Simulation summary

1. InGaZnO4 in P2/m, Li on Zn's site next to interstitial F, Ga and Zn ordered in rows, charge +1, spin 3/2, about C1 symmetry, nucleus: In with 6 O at 2.15 to 2.25 Å, 5.08 Å from the atom with the most spin: HSE06 (remark: the isotropic part lacks core polarization) smallest-magnitude principal value of the ¹¹⁵In hyperfine tensor -4.07 MHz, intermediate-magnitude principal value of the ¹¹⁵In hyperfine tensor -4.29 MHz, largest-magnitude principal value of the ¹¹⁵In hyperfine tensor -4.38 MHz